{"formula": "2H-Si₀.₅Ge₀.₅", "case": "sheared by +1.2% between the [112̄0] and [0001] axes", "xc": "LDA", "theoretical minimum vertical band gap [eV]": 0.457}
{"formula": "ordered Ga₀.₄Al₀.₆As", "sg": "Imm2, orthorhombic", "xc": "DD-r2SCANH", "theoretical minimum vertical band gap [eV]": 2.241}
{"formula": "MgZn₂As₂", "sg": "P3̄m1, trigonal", "xc": "DD-RSH-CAM+SOC", "theoretical minimum vertical band gap [eV]": 1.515}
{"formula": "Ba₂Sn₃O₈", "sg": "C2/m, monoclinic", "case": "ε_biax = +1.5% in the (001) plane", "xc": "HSE06", "theoretical minimum vertical band gap [eV]": 4.332, "energy difference ΔE with respect to the unstrained lattice [meV per atom]": 2.953, "⟨σ_∥⟩ (tension positive) [GPa]": 1.920}